## hydrogen-terminated silicon (100) (2×1, one hydrogen per dimer atom) compared to amorphous SiO2 with 4.1 OH groups per square nanometer, initial uptake of Si2H6 with no inhibitor, at 10 Pa precursor
transition-state theory on ωB97M-V//r2SCAN+rVV10 (no better than guessing on published processes) results
remark: r2SCAN+rVV10 missed its lab check on sticking probabilities; first steps on ideal surfaces, not a film's selectivity; one patch of a glass that a learned potential made; the slab has a lower form; this approach missed its lab check on selectivity
log10(uptake rate on H-terminated Si / uptake rate on SiO2) at 400 °C: -4.0
log10(uptake rate on H-terminated Si / uptake rate on SiO2) at 500 °C: -3.2
log10(uptake rate on H-terminated Si / uptake rate on SiO2) at 600 °C: -2.7